Calculated properties

r²SCAN+rVV10, from the optical spectrum predicts that HgIn2TaSe2 in P-6m2 has a ħω_p (Drude) of 4.51 eV.
PBEsol, from the optical spectrum gives LaCuSb2 in P4/nmm (wavelength: 633, thickness: 10) a ħω_p (Drude) of 4.68 eV.